Calculated properties

With r2SCAN meta-GGA, we obtain for TaAu3Al2 (space group P4/mmm) (remark: doubtful) a total EPC strength λ of 0.575.